DFT results

Within r2SCAN ΔSCF on r2SCAN+rVV10 geometries, a C atom (in C6H17HfN2O; bonded to 2 H, N and C; one of 2 alike) of the adsorbed product of the step O-Hf(NEtMe)3* + H2O → O-Hf(NEtMe)2(OH)* + HNEtMe (earlier: Hf(NEtMe)4 binds at O-H and loses NEtMe as HNEtMe) on hydroxylated monoclinic HfO2(001), with 7.6 bridging OH per nm² (coverage 0.95 per nm²) (remark: its lab check passed, but had no case like this; the product may have lower forms) is found to have a core-level C 1s binding energy (from the vacuum level of the adsorbate-free surface, calibrated to one measured line) of 290.33 eV.
A C atom (in CO; bonded to O, and to Ni of the surface) of reacted W(CO)6 (split into C5O5W (on Al and Ni) and CO (on Ni)) on bare NiAl (110) substrate (areal coverage of 1.08 per square nanometer) was studied in r2SCAN ΔSCF on r2SCAN+rVV10 geometries (remark: its lab check passed, but had no case like this; other products may be lower), where its core-level C 1s binding energy (from the Fermi level, calibrated to one measured line) equals 286.13 eV.
A C atom (in C6H16HfN2; bonded to 3 H and N; one of 2 alike) of the adsorbed product of the step N-H* + N-Hf(NEtMe)3* → (N)2Hf(NEtMe)2* + HNEtMe (earlier: Hf(NEtMe)4 binds at N-H and loses NEtMe as HNEtMe) on β-Si3N4(0001) slab terminated by 6.0 NH2 and 6.0 NH per square nanometer of surface (areal coverage of 0.67 per square nanometer) was studied in r2SCAN ΔSCF on r2SCAN+rVV10 geometries (remark: its lab check passed, but had no case like this; the product may have lower forms), where its core-level C 1s binding energy (from the vacuum level of the adsorbate-free surface, calibrated to one measured line) equals 289.67 eV.
A C atom (bonded to 3 H and Cd; one of 2 alike) of gaseous dimethylcadmium (CdMe2) (isolated gas-phase molecule) was studied in PBEsol ΔSCF on r2SCAN+rVV10 geometries (remark: its lab check passed, but lacked some of these elements), where its core-level C 1s binding energy (from the vacuum level, calibrated to one measured line) equals 289.51 eV and its core-level C 1s binding-energy shift (relative to C bonded to 4 H in gaseous CH4) equals -1.33 eV.
Within HSE06 ΔSCF on r2SCAN+rVV10 geometries, a C atom (in C7H12HfNO; bonded to H, 2 C and Hf; one of 5 alike) of the adsorbed product of the step O-Hf(C5H5)(NMe2)2* + H2O → O-Hf(C5H5)(NMe2)(OH)* + HNMe2 (earlier: HfCp(NMe2)3 binds at O-H and loses NMe2 as HNMe2) on α-cristobalite SiO2(101) with 4.9 single silanols per nm² (coverage 0.61 per nm²) (remark: its lab check passed, but had no case like this; the product may have lower forms) is found to have a core-level C 1s binding energy (from the vacuum level of the adsorbate-free surface, calibrated to one measured line) of 290.39 eV.
A C atom (bonded to H and 2 C, and to Si of the surface; one of 2 alike) of intact adsorbed pyrrole on bare Si(100) in the p(2×2) buckled-dimer reconstruction (areal coverage of 0.85 per square nanometer) was studied in r2SCAN ΔSCF on r2SCAN+rVV10 geometries, where its core-level C 1s binding energy (from the vacuum level of the adsorbate-free surface, calibrated to one measured line) equals 289.10 eV.
Within r2SCAN ΔSCF on r2SCAN+rVV10 geometries, a C atom (bonded to 3 H and Si, and to Ta of the surface; one of 2 alike) of intact adsorbed SiMe3(NHSiMe3) on distorted form of the adsorbate-free c-TaN(100) surface (areal coverage of 0.65 per square nanometer) (remark: its lab check passed, but had no case like this; the thin slab distorts; the surface is metastable, as it has a lower form; the slab is probably too thin, so it may be 0.4 eV off; at best metastable, as a reacted form is lower; the hole is probably overscreened in this small cell) is found to have a core-level C 1s binding energy (from the Fermi level, calibrated to one measured line) of 285.45 eV.
Within r2SCAN ΔSCF on r2SCAN+rVV10 geometries, a C atom (in C2H6N; bonded to 3 H and N; one of 2 alike) of reacted ZrCp(NMe2)3 (split into C9H17N2Zr (on Mo and O) and C2H6N (on Mo)) on Mo(110) slab with a p(2×1) array of O adatoms in threefold-coordinated hollows (½ monolayer) (areal coverage of 0.89 per square nanometer) (remark: its lab check passed, but had no case like this; other products may be lower) is found to have a core-level C 1s binding energy (from the Fermi level, calibrated to one measured line) of 285.29 eV.
Within RPBE ΔSCF on r2SCAN+rVV10 geometries, a C atom (in C6H15InN; bonded to 2 H, C and In) of reacted (3-dimethylaminopropyl)dimethylindium (split into C6H15InN (on Cu) and CH3 (on Cu)) on bare Cu(111) surface (areal coverage of 1.14 per square nanometer) (remark: its lab check passed, but had no case like this; other products may be lower) is found to have a core-level C 1s binding energy (from the Fermi level, calibrated to one measured line) of 283.66 eV.
A C atom (bonded to 3 H and C; C-C 1.51 Å; one of 2 alike) of gaseous bis(N,N'-diisopropylacetamidinato)magnesium (Mg(iPr-amd)2) (isolated molecule) was studied in r2SCAN ΔSCF on r2SCAN+rVV10 geometries (remark: its lab check passed, but lacked some of these elements), where its core-level C 1s binding energy (from the vacuum level, calibrated to one measured line) equals 290.45 eV, its core-level C 1s binding-energy shift (relative to C bonded to 4 H in gaseous CH4) equals -0.39 eV, its initial-state part of the C 1s shift (relative to C bonded to 4 H in gaseous CH4) equals 0.57 eV and its final-state (screening) part of the C 1s shift (relative to C bonded to 4 H in gaseous CH4) equals -0.96 eV.
Within RPBE ΔSCF on r2SCAN+rVV10 geometries, a C atom (bonded to H and 2 O, and to W of the surface) of intact adsorbed HCOOH on bare W(110) surface (areal coverage of 0.88 per square nanometer) (remark: its lab check passed, but had no case like this) is found to have a core-level C 1s binding energy (from the Fermi level, calibrated to one measured line) of 286.35 eV.
A C atom (in C4H10AlO; bonded to H, O and 2 C) of reacted AlMe2(OiPr) (split into C4H10AlO (on Ru) and CH3 (on Ru)) on bare Ru(0001) surface (areal coverage of 0.99 per square nanometer) was studied in RPBE ΔSCF on r2SCAN+rVV10 geometries (remark: its lab check passed, but had no case like this; other products may be lower), where its core-level C 1s binding energy (from the Fermi level, calibrated to one measured line) equals 285.92 eV.
A C atom (in C2H7N, which has no bond to the surface; bonded to 3 H and N; one of 2 alike) of reacted Sn(NMe2)4 (split into C6H20N3Sn (with H2 from the slab, with no bond to the surface) and C2H7N (with H from the slab, with no bond to the surface)) on (111) surface of TiN with a full oxygen overlayer where the next nitrogen layer would lie and hydrogen on every third oxygen atom (areal coverage of 1.08 per square nanometer) was studied in PBEsol ΔSCF on r2SCAN+rVV10 geometries (remark: its lab check passed, but had no case like this; an idealized termination; other products may be lower; the hole is probably overscreened in this small cell), where its core-level C 1s binding energy (from the Fermi level, calibrated to one measured line) equals 286.07 eV.
Within r2SCAN ΔSCF on r2SCAN+rVV10 geometries, a C atom (bonded to H and 2 C, and to Al of the surface) of intact adsorbed MgCp2 on a-Al2O3 (7.2 OH/nm²) (areal coverage of 0.90 per square nanometer) (remark: its lab check passed, but had no case like this; one small patch, and a learned potential made the glass; the surface is metastable, as it has a lower form; partly dissociated, with a bond stretched by over 18%; a bond of the surface opens) is found to have a core-level C 1s binding energy (from the vacuum level of the adsorbate-free surface, calibrated to one measured line) of 288.35 eV.
Within PBEsol ΔSCF on r2SCAN+rVV10 geometries, a C atom (in C7H10Pt; bonded to H and 2 C; one of 2 alike) of reacted Pt(MeCp)Me3 (split into C7H10Pt (on Co) and 2 × CH3 (on Co)) on bare Co(0001) surface (areal coverage of 1.19 per square nanometer) (remark: its lab check passed, but had no case like this; other products may be lower) is found to have a core-level C 1s binding energy (from the Fermi level, calibrated to one measured line) of 283.78 eV.
A C atom (bonded to 2 H, and to 3 Rh of the surface) of intact adsorbed CH2 on bare Rh(111) surface (areal coverage of 1.01 per square nanometer) was studied in RPBE ΔSCF on r2SCAN+rVV10 geometries (remark: at best metastable, as a reacted form is lower), where its core-level C 1s binding energy (from the Fermi level, calibrated to one measured line) equals 283.74 eV.